DFT results

| Formula | Space group | System | Method | Remark | Result |
|---|---|---|---|---|---|
| HfWGe2Si2 | P4mm | on the lattice of NbWGe2Si2 | GGA-PBEsol | - | electrical resistivity at 300 K 18.5 μΩ·cm |
| ZnLa2SiO6 | R-3 | - | GGA-PBEsol | - | total (electronic + ionic) dielectric constant 28.3 |
| Cs$_2$HgGeSe$_4$ | No. 121 | under uniaxial strain of -3.6% in the [110] direction | GGA-PBEsol | - | total (electronic + ionic) dielectric constant 10.0 |
| NaRa$_2$O$_6$Br | No. 225 | - | r²SCAN | without LO-TO splitting | top zone-centre optical mode 625 cm⁻¹ |
| Ta$_6$SeS | No. 200 | - | r²SCAN+SOC | - | volume 16.8 Å³ per atom |
| MgZnTe2 | P-4m2 | -1.2% uniaxial strain along [001] | GGA-PBEsol | without LO-TO splitting | top zone-centre optical mode 274 cm⁻¹ |
| RhSc$_2$AlS$_6$ | No. 148 | - | HSE | - | formation energy from the elements -1.43 eV per atom |
| Nb4Li3 | P6/mmm | - | r²SCAN | without LO-TO splitting | top zone-centre optical mode 577 cm⁻¹ |